Computed values

When Si_Ga–Te_P in 3C-GaP (charge state 0) is calculated with r²SCAN (remark: such values missed their lab check, which had only other elements; one k-point can split like atoms by about 0.3 eV), the average change in phosphorus 2p binding energy from its perfect-crystal value for 3 atoms 2.5 Å from the defect center (initial-state approximation) is 0.06 eV, the average change in gallium 2p binding energy from its perfect-crystal value for 3 atoms 3.8 Å from the defect center (initial-state approximation) is 0.14 eV, the average change in gallium 2p binding energy from its perfect-crystal value for 2 atoms 3.9 Å from the defect center (initial-state approximation) is 0.08 eV, the average change in gallium 2p binding energy from its perfect-crystal value for 3 atoms 4.1 Å from the defect center (initial-state approximation) is -0.15 eV, the average change in phosphorus 2p binding energy from its perfect-crystal value for 3 atoms 4.8 Å from the defect center (initial-state approximation) is -0.05 eV and the average change in phosphorus 2p binding energy from its perfect-crystal value for 2 atoms 6.2 Å from the defect center (initial-state approximation) is -0.12 eV.